Simulation summary

rev-vdW-DF2 run on NH2(ads) on Ir(111) (1.2 CH3C5H4/nm² preadsorbed), cell cross-section 1.61 nm^2 finished: shortest N–Ir bond length between adsorbate and surface = 2.10 angstrom, r(N–H) within the adsorbate = 1.02 angstrom